Simulation summary

a-HfO₂ with 6.7 surface OH sites per nm², band of the O-H stretch of OH bonded to two Hf (the higher in wavenumber of 2 such; one mode per cell) at the reacting site after the step O-HfCl3* + H2O → O-HfCl2(OH)* + HCl (earlier: HfCl4 binds at O-H and loses Cl as HCl), A_cell = 1.2 nm²; PBEsol (remark: one small patch, and a learned potential made the glass; the product may have lower forms); mean length of the stretching bonds 0.969 Å
nickel monoaluminide (NiAl) (Pm-3m), Mn_Al–C_Ni pair with C off-center, CsCl-type structure, 108-site supercell, pair separation 1.90 Å, lattice-site separation 2.48 Å, 3 shared host neighbors, C coordinated by 1 Ni and 3 Al; r2SCAN; change in the relaxation volume on pairing -1.2 Å³; largest displacement of a host atom 0.24 Å; Bader charge of Mn 0.67 e; shortest Mn-Ni distance 2.53 Å; displacement of Mn off the lattice site 0.11 Å; Bader charge of C -2.07 e
silicon nitride wet-etch step in which two HF molecules cleave the Si-N bond of the model cluster Si(NHSiH₃)(NH₂)₂-NHSiH₃ in water, microsolvated by 3 additional H2O, c(preassociated etchant) = 1 mol/L, associative path; ωB97M-V/SMD//B3LYP-D4 (remark: this method missed its lab check); Gibbs energy of the third intermediate relative to the separated reactants (adduct, 25 °C) -97.4 kJ/mol; Gibbs energy of the fourth transition state relative to the separated reactants (H transfer, 25 °C) -57.8 kJ/mol; Gibbs energy of the fourth intermediate relative to the separated reactants (adduct, 25 °C) -57.9 kJ/mol; Gibbs energy of the fifth transition state relative to the separated reactants (H transfer, 25 °C) -57.3 kJ/mol; Gibbs energy of the fifth intermediate relative to the separated reactants (adduct, 25 °C) -65.9 kJ/mol; Gibbs energy of the sixth transition state relative to the separated reactants (Si-N breaks, 25 °C) -52.4 kJ/mol
AlN(0001), with three F for every four top Al atoms, C atom (in C2H6Ga; bonded to 3 H and Ga, and to Al of the surface) of reacted GaMe3 (split into C2H6Ga (on Al and F) and CH3 (on Al)), coverage 1.00 per nm²; r2SCAN on r2SCAN+rVV10 geometries (remark: the slab has an unscreened polarization field; other products may be lower); Bader charge of C (ground state) -0.67 e; Bader charge of C (with the core hole, counting its charge) -1.36 e; adsorbate's gain of Bader electrons with the core hole (which overstates the charge transfer) 0.17